Computed values

DD-r2SCAN predicts that W on a lattice site in cubic diamond (C) (total spin moment of 2 μB in the 0 charge state and 1 μB in the -1 charge state) (remark: such values missed their lab check) has an energy released on relaxing charge state 0 from the equilibrium geometry of charge state -1 to its own of 0.03 eV, a S_HR in charge state 0, from the geometry of charge state -1 of 0.35, an effective phonon energy ħΩ in charge state 0, along the 0/-1 configuration coordinate of 84 meV, an energy released on relaxing charge state -1 from the equilibrium geometry of charge state 0 to its own of 0.03 eV, a S_HR in charge state -1, from the geometry of charge state 0 of 0.35 and an effective phonon energy ħΩ in charge state -1, along the 0/-1 configuration coordinate of 84 meV.
RPBE//rev-vdW-DF2 predicts that the surface step cyclo[CH(SiI)CHCHCHCH]* → (Cp)* + SiI* on the Si-terminated ZrSi2(021) surface (axes c < a < b) has a forward barrier E_a,fwd, referenced to the adsorbed reactant of 0.24 eV.
r2SCAN molecular dynamics predicts that one impact of a neutral 25 eV O atom on clean Ru(0001) (incident perpendicular to a 0 K slab, targeted 0.1 Å from the uppermost Ru atom, undeflected path passing 0.10 Å from a top Ru atom and 1.48 Å from one 2.0 Å below the top) (remark: not checked against measurements; the pseudopotentials make the closest collision's repulsion too high; one trajectory, not a mean) has a KE of reflected O of 13.96 eV, a retained energy fraction of reflected O of 55.8 %, an exit angle of the scattered O from the surface normal of 14 ° and a change in flight direction of the O projectile on reflection of 166 °.
HSE06-D3(BJ)//r2SCAN+rVV10 predicts that the reaction O-SiH3* + MeOH → O-SiH2(OMe)* + H2 (co-reactant's ligand exchange; following O-H* + SiH3(NiPr2) → O-SiH3* + HNiPr2; the grafted Si is bonded to one O of the surface) on α-cristobalite SiO2(101) with 4.9 single silanols per nm² (1.63 nm² cell) has a calculated thin-slab band gap including surface states before the reaction of 7.51 eV, a vacuum-referenced highest occupied level of the unreacted slab of -8.85 eV, a vacuum-referenced LUMO level of the slab prior to the reaction of -1.34 eV, a calculated thin-slab band gap including surface states at the transition state of 6.00 eV, a calculated band gap of the thin slab after the reaction step (surface states included, any gas-phase product removed) of 7.23 eV and a position of the slab's highest filled level on the vacuum scale following the reaction and release of any volatile product of -8.30 eV.
DFT (r2SCAN) gives H transport along the Σ9 (221) symmetric [1-10]-tilt grain boundary in face-centered cubic Cu (remark: this method missed its lab check) an activation energy for migration of interstitial H along [1-10] of 0.16 eV and an activation energy for migration of interstitial H along [11-4] of 0.42 eV.
HSE06 ΔSCF gives an N atom (bonded to 1 H at 1.04 Å and 3 Si at 1.79 to 1.90 Å; 5.2 Å from the defect's centre; 1.6 Å into the amorphous Si3N4 from the interface) at an N vacancy (charge +1; 1.2 Å into the amorphous Si3N4 from the interface) in a stack of Si3N4/Si(111) (remark: atoms' shifts narrowly missed their lab check; one small model of the interface; atoms move off their sites) a XPS binding-energy shift of N 1s from the same atom's defect-free value of 2.04 eV.
RPBE on rescaled r2SCAN geometries gives an extra C atom in amorphous TaN (in one cell, at the most stable site, with nearby atoms Ta 2.09, Ta 2.16, Ta 2.20, Ta 2.22, Ta 2.31, Ta 2.40 Å away, without zero-point energy) (remark: not checked against measurements; a most stable site has a host atom moved to another place, and a lower one may have been missed; a learned potential made the glass) a solution energy at the most stable site per atom, relative to diamond of -0.95 eV.
DFT (r2SCAN) predicts that a Ge dangling bond with three O back-bonds plus an added H atom near the interface between GeO2 and Ge(001) (3.6 angstroms inside the GeO2 (amorphous) from interface 2) (remark: one site in one model; a nearby site is lower; a lower state of another sort isn't counted; a lower structure may be missing; not checked against measurements) has a dissociation energy for release of a free H atom, defect charge q = 0 in both initial and final states of 3.53 eV, a binding energy relative to an isolated H atom with the Fermi level at the Ge valence band maximum (positive = bound) of 3.53 eV, a hydrogen binding energy referenced to the free atom for a Fermi level in the middle of the germanium band gap (positive when bound) of 3.53 eV and an energy gained on binding a free hydrogen atom when the Fermi level lies at the conduction band minimum of germanium of 3.53 eV.
G0W0@ωB97X-D3(BJ)//ωB97X-D3(BJ) gives gaseous SnMeCl2 (name: dichloro(methyl)tin) (remark: not checked against measurements) a negative of the energy of occupied level 1 relative to vacuum, counted from the highest, degenerate levels grouped of 9.0 eV, a negative of the energy of occupied level 2 relative to vacuum, counted from the highest, degenerate levels grouped of 11.1 eV, a negative of the energy of occupied level 3 relative to vacuum, counted from the highest, degenerate levels grouped of 11.5 eV, a negative of the energy of occupied level 4 relative to vacuum, counted from the highest, degenerate levels grouped of 11.8 eV, a negative of the energy of occupied level 5 relative to vacuum, counted from the highest, degenerate levels grouped of 12.3 eV and a negative of the energy of occupied level 6 relative to vacuum, counted from the highest, degenerate levels grouped of 12.7 eV.
r2SCAN+rVV10 gives a single Mg adatom at a B step (with a triangular microfacet) of Pd(111) (remark: this method missed its lab check on metal adatoms; the slab's magnetism may be an artefact) a step-foot adsorption energy, E_ads = E(slab+atom) − E(slab) − E(atom) of -3.694 eV.
HSE06 on r2SCAN geometries gives an O atom (bonded to 3 Ga; 3.74 Å from the defect) at interstitial H (charge +1; as a hydroxyl; nearest metals Ga at 2.4 Å, In at 2.8 Å, Ga at 2.8 Å, In at 3.0 Å and Ga at 3.1 Å) in a-InGaO (In:Ga = 1:2) (remark: such values missed their lab check; a learned potential made the glass) a ¹⁷O quadrupole coupling constant (C_Q) of 6.15 MHz.
G0W0@ωB97X-D3(BJ)//ωB97X-D3(BJ) gives gaseous YCl2(OMe) (name: dichloro(methoxo)yttrium) (remark: not checked against measurements) a negative of the energy of occupied level 1 relative to vacuum, counted from the highest, degenerate levels grouped of 10.9 eV, a negative of the energy of occupied level 2 relative to vacuum, counted from the highest, degenerate levels grouped of 11.1 eV, a negative of the energy of occupied level 3 relative to vacuum, counted from the highest, degenerate levels grouped of 11.4 eV, a negative of the energy of occupied level 4 relative to vacuum, counted from the highest, degenerate levels grouped of 11.5 eV, a negative of the energy of occupied level 5 relative to vacuum, counted from the highest, degenerate levels grouped of 12.0 eV and a negative of the energy of occupied level 6 relative to vacuum, counted from the highest, degenerate levels grouped of 12.3 eV.
r2SCAN molecular dynamics gives the C primary knock-on atom (PKA) in SiC (P6_3mc) (polytype 4H, site: one of the inequivalent positions, coordination: 4 Si, cell: 192 atoms at 0 K, recoil direction: [0.01 0.04 -0.05 1], angle to bonded-neighbor direction: 69°, impact parameter: 0.1 Å to Si lying 3.1 Å ahead, recoil energy: 67.5 eV, one run) a PKA displacement at t = 2.4 fs of 0.78 Å, a PKA displacement at t = 3.44 fs of 1.11 Å, a PKA displacement at t = 4.86 fs of 1.55 Å, a PKA displacement at t = 7.12 fs of 2.14 Å, a PKA displacement at t = 10.87 fs of 2.13 Å and a PKA displacement at t = 16.29 fs of 1.53 Å.
DD-RSH-CAM predicts that Ba incorporated on the Y sublattice in rhombohedral YOF has a d_NN(Ba–O) at q = -1 of 2.53 Å and a Ba displacement from the ideal lattice site, charge state -1 of 0.13 Å.
RPBE//rev-vdW-DF2 predicts that splitting of CCHCH2CHCCHCHCO* into co-products CHCHCCHCH2CHC* and CO* on the (111) face of platinum has a forward barrier E_a,fwd, referenced to the adsorbed reactant of 0.71 eV.
HSE06-D3(BJ)//r2SCAN+rVV10 predicts that the reaction O-H* + WF6 → O-WF5* + HF (first ligand exchange) on AlN(10-10) passivated with OH on Al and H on N, one on each top-layer atom (0.93 nm² surface cell) (remark: r2SCAN+rVV10 missed its lab check on barriers) has an E_TS relative to separated reactants of -0.98 eV and an E_a,rev (from adsorbed products) of 0.37 eV.
DFT (r2SCAN) gives an O vacancy (charge +2) in amorphous multicomponent oxide with In, Ga and Zn cations in a mole ratio of 2:1:2 (remark: not checked against measurements; a learned potential made the glass; without the cell's charged background, about 0.2 eV higher per unit of positive charge; with the core hole its sign may differ; some sites include a lasting rearrangement of the glass) an initial-state O 1s binding energy shift (averaged over O atoms within 4 Å of the defect, relative to the same atoms in the defect-free structure, mean of 31 sites) of 0.18 eV, a ΔBE(O 1s) (initial state, with defect minus without for the same atoms, mean over O at r ≤ 4 Å from the defect, min over 31 sites) of -0.28 eV and an initial-state ΔE_B(O 1s) (mean for the defect's O neighbors within 4 Å, referenced to the same atoms in the defect-free cell, highest of 31 sites) of 0.48 eV.
HISS + transition-state theory with a kT/h prefactor predicts that a Si dangling bond (backed by three Si, a centre of the Pb family) near the interface of SiO2 on Si0.75Ge0.25(110) pseudomorphic to Si (0.9 Å into the Si0.75Ge0.25 from interface 1, total charge 0, reaction: Si-H → bare Si + H on a nearby anion) (remark: one path at one site in one model; the same calculation in HSE06 missed its lab check) has a lg(k_f/s⁻¹), ZPE-corrected, at 125 °C of -16.0 and a lg(k_f/s⁻¹), ZPE-corrected, at 400 °C of -4.0.
DFT (r2SCAN) predicts that Ge diffusing by the vacancy mechanism in WC (P-6m2) (substitutional on the C site, paired with V_C) has a q_Bader(Ge) at the transition state of -0.21 e, a Ge magnetic moment at the saddle point of 0 μB, a relaxation volume at the saddle point of 12.0 Å3, a minimum Ge-C distance at the transition state of 2.00 Å and a minimum Ge-W distance at the transition state of 2.30 Å.
binary-encounter-Bethe (BEB) theory on G0W0 levels//ωB97X-D3(BJ) predicts that gaseous MgBr2 (name: magnesium dibromide) (remark: not checked against measurements) has a total electron ionization cross section at 100 eV of 10.3 Å², a total electron ionization cross section at 200 eV of 7.49 Å², a total electron ionization cross section at 500 eV of 4.11 Å² and a total electron ionization cross section at 1000 eV of 2.42 Å².
ωB97M-V/SMD//B3LYP-D4 predicts that the Si-Ge oxidation reaction of Si(GeH3)(OH)F-GeH3 (a molecular model of SiGe) with aqueous peroxyacetic acid (stepwise oxidation mechanism, 3 additional explicit waters, etchant concentration 1 mol/L) (remark: this method missed its lab check) has a free energy of the pre-reaction complex with respect to the isolated reactants at 25 °C of 20.5 kJ/mol, a ΔG at 25 °C from the separated reactants to the first transition state (Si–O bond formation with hydrogen transfer) of 47.9 kJ/mol, a G(adduct intermediate) − G(separated reactants) at 25 °C of 41.6 kJ/mol, a relative free energy ΔG of transition state 2 (Ge–O formation with rupture of Si–Ge and O–O) at 25 °C with the separated reactants taken as zero of 65.6 kJ/mol and a relative Gibbs energy of the post-reaction complex (25 °C, separated reactants as zero) of -460.7 kJ/mol.
DFT (r2SCAN) predicts that C incorporated on the O sublattice paired with La incorporated on the Hf sublattice in baddeleyite-type HfO2 (lowest-energy configuration for each charge state) (remark: the supercell may bias an open shell's anisotropy; not checked against measurements) has a lowest principal value of the elastic dipole tensor for q = -2, E_F = E_VBM (positive = expansive) of 21.2 eV, an intermediate principal value of the elastic dipole tensor (positive = expansive) for charge state -2, Fermi level at the VBM of 27.6 eV and a highest elastic dipole principal value for the defect with charge -2, Fermi level at the top of the valence band (expansion positive) of 35.2 eV.
ωB97X-D3(BJ) predicts that gaseous In(OH)(Me-amd)2 (name: bis(N,N'-dimethylacetamidinato)(hydroxo)indium) has an In Hirshfeld charge of 0.66 e, a Hirshfeld charge of the hydroxo ligand of -0.34 e, a least positive Hirshfeld charge on one N,N'-dimethylacetamidinato ligand of -0.17 e and a most positive Hirshfeld charge on one N,N'-dimethylacetamidinato ligand of -0.15 e.
ωB97M-V/SMD//B3LYP-D4 predicts that Ge–O bond cleavage in GeH3-OH by F⁻ in aqueous solution (3 extra explicit H2O, [etchant] = 1 M, associative pathway) (remark: this method missed its lab check) has a relative Gibbs energy of the post-reaction complex (25 °C, separated reactants as zero) of 86.2 kJ/mol.
DFT (r2SCAN) gives diamond (Fd-3m) with In on 3.12% of the C sites (5.5×10²¹ cm⁻³) (periodic array of neutral dopants, at the undoped r2SCAN lattice, no spin-orbit coupling) (remark: not checked against measurements; its carriers are neither clearly free nor bound) a doping-induced shift of the lowest level of the split conduction band edge of 0.183 eV, a spectral weight of the lowest level of the split conduction band edge of 75 %, a dopant-induced shift of the second-lowest CBM sublevel of 1.157 eV and a spectral weight of the second-lowest level of the split conduction band edge of 9 %.
rev-vdW-DF2 predicts that Hf in place of one Si atom 0.7 Å below the Si/Ti-terminated TiSi(210) surface (axes b < c < a) has a height of the hafnium atom over the uppermost atoms of the pristine surface of -0.13 Å, an off-centre displacement of the hafnium atom of 0.55 Å, a nearest Hf–Si separation of 2.55 Å, a nearest Hf–Ti separation of 2.60 Å, a Hf Bader charge of 0.08 e and a maximal displacement magnitude among host atoms of 0.19 Å.
PW6B95-D3(BJ)//ωB97X-D3(BJ) gives the gas-phase formation of WO(OH)4 and HCl from WO(OH)3Cl and H2O by protonolysis (remark: the same calculation in ωB97M-V missed its lab check on activation energies; the saddle lies below the separated products) a 298 K activation enthalpy for the singlet channel measured from the separated-reactant asymptote of 4.4 kJ/mol.
hybrid DFT (HSE06) predicts that near-interfacial V_O in an amorphous Al2O3/SiO2 bilayer, both layers amorphous (5.2 angstroms inside the Al2O3 (amorphous) from interface 1) (remark: one site in one model; a metastable level; the glass itself may hold the carrier; this method missed its lab check) has a defect level (-1/-2) above E_V of a-Al2O3 of 4.76 eV.
DFT-PBEsol predicts that perovskite BaTiO3 with 1 Ca for Ti and 1 O vacancy in 8 formula units (lowest arrangement found, stress-free, space group P1) (remark: not checked against measurements; functionals give different space groups) has a lowest non-acoustic phonon frequency at the gamma point (39-atom cell, LO-TO splitting omitted) of 34 1/cm.
r2SCAN with semicore states predicts that an O atom (bonded to 1 Ga and 2 Zn at 1.83 to 1.98 Å) in amorphous multicomponent oxide with In, Ga and Zn cations in a mole ratio of 1:1:4 (defect-free quenched configuration #6) (remark: such values missed their lab check; a learned potential made the glass) has a ¹⁷O quadrupole coupling constant (C_Q) of 4.74 MHz.
optB88-vdW//rev-vdW-DF2 gives the reaction Al(N(CH3)2)(Me-amd)* → Al(Me-amd)* + N(CH3)2* on Al/Cu-terminated θ-CuAl2(101) (Me-amd: N,N'-dimethylacetamidinate) (remark: the same calculation in rev-vdW-DF2 missed its lab check) a forward barrier E_a,fwd, referenced to the adsorbed reactant of 0.79 eV.
binary-encounter-Bethe (BEB) theory on G0W0 levels//ωB97X-D3(BJ) predicts that gaseous BMe2F (name: fluorodimethylborane) (remark: not checked against measurements) has an incident electron energy at maximum ionization cross section of 82 eV.